DFT results

## ScIBr2 (No. 12)
rev-vdW-DF2 results
density ρ: 4.18 g/cm^3
formation energy with respect to competing phases: 5 meV per atom

## sodium bismuth gold oxide Na2BiAuO4 (No. 12)
r2SCAN meta-GGA results
heat of formation: -1.11 eV atom⁻¹

## β-hafnium nitride bromide
r2SCAN+rVV10 results
calculated offset of the lowest direct gap above the band gap E_g in a free-standing single layer: 0.42 eV
single-layer E_vac − E_VBM (E_vac − E_F for a metal): 6.55 eV
vacuum level offset ΔE_vac between the two sides of an isolated layer: 0.00 eV
calculated E_g(monolayer) − E_g(bulk): 0.22 eV
net magnetic moment per unit area of a freestanding monolayer: 0 μB per nm²

## iridium diselenide (IrSe2) (No. 205)
DFT (PBE) results
density ρ: 10.29 g/cm^3
formation energy with respect to competing phases: 106 meV per atom
cohesive energy per atom: 4.42 eV atom⁻¹
D(E_F): 0.90 per eV per atom

## intermetallic YCoGa (No. 62), spin polarisation off
r2SCAN meta-GGA results
cell volume per atom: 17.4 A^3/atom

## cubic perovskite strontium ferrate(IV) (No. 221), transition: Curie
PBE force theorem, mean field results
Curie temperature T_C in the mean-field approximation (force theorem): 918 K

## ordered Rb0.5K1.5O (No. 115)
r2SCAN meta-GGA results
remark: without LO-TO splitting
highest phonon wavenumber at q = 0 (without LO–TO splitting): 305 cm^-1

## scandium hafnium oxide Sc4Hf3O12 (No. 146)
DFT (PBE) results
heat of formation: -3.49 eV atom⁻¹

## GaGeBr5 (No. 2)
r2SCAN+D4 results
net magnetization: 0.00 μ_B/atom

## hetaerolite (zinc manganite)
DFT (PBE) results
heat of formation: -1.61 eV atom⁻¹
expt.: formation enthalpy = -1337 kJ/mol (hetaerolite, 298.15 K)

## NpOsPt (Cm)
DFT (PBE) results
net magnetization: 1.19 μ_B/atom

## indium(I) chloride (InCl) (No. 225)
r2SCAN+rVV10 results
density ρ: 3.96 g/cm^3
formation energy with respect to competing phases: 96 meV per atom
cohesive energy per atom: 2.89 eV atom⁻¹
expt.: InCl (P213): density = 4.2 g/cm³, cohesive energy = 2.95 eV per atom

## cesium metatitanate (Cs2TiO3) (No. 63)
r2SCAN meta-GGA results
heat of formation: -2.60 eV atom⁻¹

## rubidium thallium bromide RbTlBr3 (No. 14)
r2SCAN+rVV10 results
calculated bandgap: 1.00 eV

## RbVF3 (P63/mmc)
r2SCAN+rVV10 results
heat of formation: -3.05 eV atom⁻¹

## TaRhSi (P-62m)
r2SCAN meta-GGA results
heat of formation: -0.78 eV atom⁻¹